Computed values

crystal; symmetry; case; functional; remark; result; expt.
ZrGeTe4 (110); Cmc21; 3.8 Å slab; DFT (LDA); -; valence band maximum below the vacuum level 5.1 eV; -
GaAgSSe (010); Cc; 12.3 Å slab; r2SCAN+rVV10; doubtful: it includes the strain energy of another functional's geometry; surface energy σ 0.5 J/m^2; -
PbO-type iron telluride; -; ultrathin sheet, 1 ML; DFT (LDA); -; largest local spin magnetic moment μ_spin 1.830 μ_B; -
Zr; -; (0001) film, about 13 Å thick, with Sc for the outermost Zr; BLYP; -; work function 3.4 eV; -
Al3In2P5; Cm; neutral In antisite on the Al site (site 1 of 2), periodic cell with 30 atoms; HSE06@PBE; doubtful; computed maximum gap around the Fermi energy 2.263 eV; -
delta-GaSe; P63mc; sheet, 1 layer; DFT (LDA); -; valence band maximum below the vacuum level 6.1 eV; GaSe (phase not stated): ionisation energy = 5.4 eV
Sn2ZrBa3O9; P4/mmm; H-for-O substitution (site 1 of 4), substituted fraction x = 1/18; DFT-PBEsol; -; "a-axis lattice constant 4.174 Å; cell parameter along the c axis 12.54 Å; average distance from the impurity site to the 2 nearest atoms 2.089 Å; lattice volume change on a per-atom basis 1.648 %"; -
Ni4Pt2Fe (11-20); R-3m; 6.6 Å slab; DFT-PBE; -; "mean nearest-neighbour distance 2.461 Å; height difference between the highest and lowest nuclei in the film 5.432 Å; minimum distance between any two atoms 2.337 Å"; -
Mg5Li; P-62m; -; DFT-PBE; -; E_f 0.0 eV/atom; -
WVSi; P-62m; -; PET-OMat-S (machine-learned potential); -; bulk modulus B_0 216 GPa; -
WTaGeSi3 (010); Amm2; 9.2 Å slab; DFT-PBE; -; work function 4.4 eV; -
Pd2BaAs2; P2/m; -; rSCAN; -; DOS within ~0.4 eV of E_F 0.376 states/eV per atom; -
rhombohedral BiAlO3; R3c; neutral Bi vacancy, 40-atom cell; DFT-PBEsol; -; "computed maximum gap around the Fermi energy 3.238 eV; computed ε(lowest unoccupied) − ε(highest occupied) 0.000 eV"; -
Ag2LiNaCl4; Pmm2; neutral Ag antisite on the Li site, periodic cell with 32 atoms; DFT-HSE06; -; "computed maximum gap around the Fermi energy 3.211 eV; computed ε(lowest unoccupied) − ε(highest occupied) 3.211 eV"; -
RuGeS (100); Pmn21; 4.5 Å slab; DFT-PBE; -; work function 4.5 eV; -
rocksalt lead telluride; -; neutral vacant Te site, 32-atom cell, Te-rich growth conditions; DFT (LDA); -; energy of formation 2.1 eV; -
lautite (CuAsS); Pnma; (010) surface, 3.8 Å slab; DFT-r2SCAN; doubtful: it includes the strain energy of another functional's geometry; surface energy σ 0.4 J/m^2; -
gamma-lithium boron nitride; -; O-for-N substitution, substituted fraction x = 1/8; DFT-PBEsol; -; "a-axis lattice constant 6.516 Å; cell parameter along the c axis 10.18 Å; average distance from the impurity site to its closest neighbour 1.390 Å; lattice volume change on a per-atom basis -1.723 %"; -
Ni2Pd2SiGe3; Pm; Mn-for-Ni substitution (next to 4 Ge, 4 Pd and 2 Si), with 25% manganese and +3% equibiaxial strain parallel to (001) in the ordered crystal's frame; DFT-PBEsol; -; "DOS within ~0.4 eV of E_F 0.391 states/eV per atom; spin polarization P close to the Fermi level -22.35 %; total spin magnetic moment of the cell 2.292 μ_B; largest local spin magnetic moment μ_spin 2.242 μ_B"; -
Ti4Si3Ge; P2/m; -; SCAN; -; DOS within ~0.4 eV of E_F 0.567 states/eV per atom; -
MoW2Si6 (001); C222; 6.6 Å slab; DFT-PBE; -; work function 4.3 eV; -
Al3B2P5 (100); Imm2; 7.2 Å slab; DFT-PBE; -; E_vac − E_CBM 4.5 eV; -
Na4SiGeO6; Cm; -; MACE-MPA-0 (machine-learned potential); -; "aggregate shear-wave velocity V_S 3.271 km/s; Debye temperature from elastic constants 450.9 K"; -
Zr3HfSi4S4; I4mm; neutral Si self-interstitial, periodic cell with 24 atoms; DFT-r2SCAN; -; max. displacement of host atoms 0.237 Å; -